DFT results

Calculations on Ho₂O₂Se [P3̄m1] with HSE06+D3 (remark: 4f moments left out) yield a magnetization M of 0.0 μB/atom.